Calculated properties

glassy Hf$_2$Si$_2$O$_5$N$_2$, reaction Hf-O + H2 → Hf-H + H-O of one molecule with one Hf-O bond, at one 2.21 Å bond picked for a low transition state, with the attacked Hf bonded to 6 O, and the leaving O to 3 Hf at angles of 99° and 137° to the bond by PBE0-D3(BJ) on r²SCAN+rVV10 geometries (remark: not checked against measurements; a learned potential made the glass; the search is unsure in glasses with a metal) → pre-reactive complex energy relative to the separated reactants (free molecule and empty glass) -0.25 eV